DFT (LDA) gives CaMn2O3 (space group Cmmm) (on the lattice of CaCu2O3) a density of states within about 0.2 eV of the Fermi level of 0.387 states/eV per atom, a spin polarisation near the Fermi level of -45.16 % and a largest spin moment on one atom of 3.394 μB.